Calculations on TlHPbF6 in P1, no. 1 with PBEsol yield an effective mass of electrons of 0.75 m_0.
With SCAN+rVV10, we obtain for Be4Zn4S5Se3 in P3m1 an effective mass of electrons of 0.30 m_0.
With MGGAC, we obtain for KNaTa2O6 in Fm-3m, no. 225 an effective mass of electrons of 0.42 m_0.
With r2SCAN, we obtain for Mg5Se4Te in R3m, no. 160 an effective mass of electrons of 0.22 m_0.
With r2SCAN, we obtain for HgCd5S4Te2 in R3, no. 146 an effective mass of electrons of 0.10 m_0.
With LDA, we obtain for KRbLaSbSe4 in P2/m an effective mass of electrons of 0.26 m_0.
Calculations on SrHfV2O8 in P-3m1 with r2SCAN yield an effective mass of electrons of 1.26 m_0.
With TASK, we obtain for Mg2Ga2O5 in R3m, no. 160 an effective mass of electrons of 0.33 m_0.
Calculations on MgHfO3 in R-3, no. 148 with WC (remark: doubtful) yield an effective mass of electrons of 0.53 m_0.
With r2SCAN, we obtain for HfZrSi4C6 in Cm, no. 8 an effective mass of electrons of 0.33 m_0.
With LDA, we obtain for InSnCrF6 in P3 an effective mass of electrons of 1.20 m_0.
With PBEsol, we obtain for Be2Zn3CdSeS3Te2 in P1, no. 1 an effective mass of electrons of 0.17 m_0.